Crystal & Space group & System & Functional & Remark & Result \\
\hline
Al & Fm-3m & randomly placed Br atoms on Al sites, 5.8 per 100 lattice sites, atoms at rest, averaged over directions & LDA + Kubo-Greenwood on PBEsol geometries & the lattice partly rebuilt itself on relaxing; a cell changed shape, which a film might not allow & residual electrical resistivity 23.6 μΩ cm; ρ$_{res}$/c (c = defect concentration) 4.1 μΩ cm per % of sites \\
α-cristobalite SiO$_{2}$ (101) with silanol number α$_{OH}$ = 4.9 nm⁻² (single silanols) & - & Cl atom (in Cl3HMoO2; bonded to Mo) of the adsorbed product of the step O-MoCl4* + H2O2 → O-MoCl3(OOH)* + HCl (earlier: MoCl5 binds at O-H and loses Cl as HCl), θ = 0.61 nm⁻² & PBEsol ΔSCF on r2SCAN+rVV10 geometries & not checked against measurements; the product may have lower forms & Cl 2p3/2 core-electron binding energy shift (ΔCEBE) relative to Cl bound to H in an isolated HCl molecule -2.51 eV \\
(V_O + N) near the interface of amorphous Al$_{2}$O$_{3}$ with overlying orthorhombic Hf$_{0.5}$Zr$_{0.5}$O$_{2}$(100) & - & 0.0 Å from interface 1 on the amorphous Al$_{2}$O$_{3}$ side & HSE06 hybrid DFT & one site in one model; includes a wider rearrangement of the stack; this method missed its lab check & trap energy above the o-Hf$_{0.5}$Zr$_{0.5}$O$_{2}$ valence band maximum, +4/+2 transition 1.64 eV \\
InAl3P4 & P-43m & interstitial B, an ordered alloy & G0W0@r2SCAN + r2SCAN relaxation energies & a lower state may be missing; an unsure finite-size correction; a charge may not be stable; the host's gap may be too narrow; not converged with the cell's size; not checked against measurements & (3+/2+) thermodynamic transition level above the valence band edge 0.51 eV \\
CSi & F$\bar{4}$3m, cubic & under uniaxial strain perpendicular to (110), in-plane lattice parameters fixed & r2SCAN meta-GGA & on a k-mesh that may miss the band edges & theoretical band-gap energy at 0% tensile elongation 1.72 eV; theoretical band-gap energy at 1.2% tensile elongation 1.64 eV; theoretical band-gap energy at 3% tensile elongation 1.51 eV; theoretical band-gap energy at 6% tensile elongation 1.27 eV; theoretical band-gap energy at 9% tensile elongation 1.04 eV; theoretical band-gap energy at 12% tensile elongation 0.81 eV \\
bare CoSi2(111), ending in a Si-Co-Si trilayer & - & ordered monolayer of the carboxylic acid C11H5F17O2 (R-COOH → RCOO* + ½ H2, R = 1H,1H,2H,2H-perfluorodecyl), Γ = 2.34 molecules nm⁻², 2/cell & r2SCAN+rVV10 on rev-vdW-DF2 geometries & not checked against measurements & energy of reaction per attached molecule starting from the unfunctionalised substrate and the gas (negative if downhill) -1.96 eV; work function of the bare surface 5.34 eV \\
GaN & - & $\mathrm{Li_{Ga}}$–$\mathrm{Sc_{Ga}}$, charge -1, spin 1/2, about C1 symmetry, nucleus: Ga with 4 N at 1.94 to 1.95 Å, 3.51 Å from the atom with the most spin & DD-PBE0 on HSE06 geometries & - & ⁶⁹Ga quadrupolar coupling constant C$_{Q}$ 1.55 MHz; Voronoi spin population of the atom -0.002 electrons \\
otherwise H-covered Si(110) & - & band of the Si-H stretch of SiH bonded to three Si (2 modes per cell) beside the reacting site before the step PH3(g) → PH2* + H* (at two bonded surface atoms (bare Si and bare Si)), 1.3 nm² cell & r2SCAN+rVV10 & - & intensity-weighted band center in the harmonic approximation 2141 cm-1; anharmonic wavenumber ν̃_anh (Morse approximation) 2060 cm-1; harmonic frequency with H replaced by D 1539 cm-1 \\
amorphous In-Zn oxide (In:Zn = 1:1) & - & O atom (bonded to 2 In and 2 Zn; 3.80 Å from the defect) at interstitial H (charge -1; as H on metal; nearest metals In at 1.9 Å, Zn at 2.0 Å, In at 2.2 Å, In at 3.0 Å and In at 3.4 Å) & LAK on r2SCAN geometries & such values missed their lab check; a learned potential made the glass; usually not the lowest form at this charge; includes a lasting rearrangement of the glass & ¹⁷O QCC (C_Q) -2.04 MHz \\
wurtzite Al$_{0.86}$B$_{0.14}$N(0001) thin-film capacitor with its top and bottom Pt(111) electrodes shorted together & - & 8 cation planes thick, ordered alloy with zigzag chains of the rarer cation, fcc Pt strained to fit the film, abrupt single-domain model, at the interface the polarization points away from & r2SCAN+rVV10 & not checked against measurements; an electrode reconstructed & N(film)–Pt(electrode) contacts per unit interface area 12.6 per nm²; minimum N(film)–Pt(electrode) interatomic distance d$_{min}$ 2.10 Å; average contact length d$_{avg}$ from nitrogen in the film to platinum in the electrode 2.17 Å; Al(film)–Pt(electrode) contacts per unit interface area 16.1 per nm²; minimum Al(film)–Pt(electrode) interatomic distance d$_{min}$ 2.65 Å; average contact length d$_{avg}$ from aluminum in the film to platinum in the electrode 2.90 Å \\
gallium zinc oxide (amorphous, 1 Ga per 1 Zn) & - & O atom (bonded to 2 Ga and 1 Zn at 1.83 to 2.07 Å), sample 6, generated by quenching, no defect introduced & r2SCAN meta-GGA & such values missed their lab check; a learned potential made the glass & ¹⁷O QCC (C_Q) 4.98 MHz; quadrupole asymmetry parameter η 0.62 \\
amorphous In-Zn oxide (In:Zn = 2:1) & - & Zn atom (bonded to 4 O; 3.20 Å from the defect) at interstitial H (charge +1; as a hydroxyl; nearest metals In at 2.6 Å, Zn at 2.6 Å, In at 2.7 Å, In at 2.7 Å and In at 3.0 Å) & HSE06 on r2SCAN geometries & such values missed their lab check; a learned potential made the glass; includes a lasting rearrangement of the glass & ⁶⁷Zn quadrupolar coupling constant C_Q 19.4 MHz \\